Calculated properties

We ran r2SCAN on As1 P1 Ti1 Zr1 [P63mc, no. 186] and found that its Zr 4d orbital occupancy per atom is 3.1, its centroid of the occupied Zr 4d PDOS (EF = 0) is -3.04 eV, its Ti 3d orbital occupancy per atom is 2.9, its centroid of the occupied Ti 3d PDOS (EF = 0) is -2.53 eV, its As 4s orbital occupancy per atom is 1.6 and its centroid of the occupied As 4s PDOS (EF = 0) is -11.24 eV.

When Ag1 O4 S1 Tl1 [P63, no. 173] is calculated with r2SCAN, the Tl 6s orbital occupancy per atom is 1.9, the centre of gravity of the occupied Tl 6s states with respect to the top of the valence band is -2.86 eV, the Tl 6p orbital occupancy per atom is 0.5, the centre of gravity of the occupied Tl 6p states with respect to the top of the valence band is -4.11 eV, the Ag 4d orbital occupancy per atom is 9.9 and the centre of gravity of the occupied Ag 4d states with respect to the top of the valence band is -1.16 eV.

We ran r2SCAN on Ga2 S1 Y4 [C2/m, no. 12] and found that its S 3p orbital occupancy per atom is 4.6 and its centroid of the occupied S 3p PDOS (EF = 0) is -5.08 eV.

When Au1 Ba6 Sn2 [P21/c, no. 14] is calculated with r2SCAN, the Ba 5p orbital occupancy per atom is 6.0, the centroid of the occupied Ba 5p PDOS (EF = 0) is -14.52 eV, the Au 5d orbital occupancy per atom is 9.8, the centroid of the occupied Au 5d PDOS (EF = 0) is -5.01 eV, the Sn 5s orbital occupancy per atom is 1.8 and the centroid of the occupied Sn 5s PDOS (EF = 0) is -6.51 eV.

When Co3 Gd2 Ge5 [C2/c, no. 15] is calculated with r2SCAN, the Gd 5d orbital occupancy per atom is 2.3, the centroid of the occupied Gd 5d PDOS (EF = 0) is -3.12 eV, the Gd 4f orbital occupancy per atom is 7.1, the centroid of the occupied Gd 4f PDOS (EF = 0) is -5.21 eV, the Co 3d orbital occupancy per atom is 8.0 and the centroid of the occupied Co 3d PDOS (EF = 0) is -1.84 eV.

We ran r2SCAN on Ta2Ga3Al3 [P-4m2] and found that its Al 3p orbital occupancy per atom is 2.1 and its centroid of the occupied Al 3p PDOS (EF = 0) is -4.48 eV.

We ran r2SCAN on As4 Hf2 Ni1 Pd3 Ti1 [Pm, no. 6] and found that its Pd 4d orbital occupancy per atom is 9.2, its centroid of the occupied Pd 4d PDOS (EF = 0) is -3.85 eV, its As 4s orbital occupancy per atom is 1.5, its centroid of the occupied As 4s PDOS (EF = 0) is -12.24 eV, its As 4p orbital occupancy per atom is 3.8 and its centroid of the occupied As 4p PDOS (EF = 0) is -4.34 eV.

When Cu1 Ni1 Zn2 [P4/mmm, no. 123] is calculated with r2SCAN, the Ni 3d orbital occupancy per atom is 9.1, the centroid of the occupied Ni 3d PDOS (EF = 0) is -1.78 eV, the Cu 3d orbital occupancy per atom is 9.8, the centroid of the occupied Cu 3d PDOS (EF = 0) is -3.49 eV, the Zn 3d orbital occupancy per atom is 10 and the centroid of the occupied Zn 3d PDOS (EF = 0) is -7.69 eV.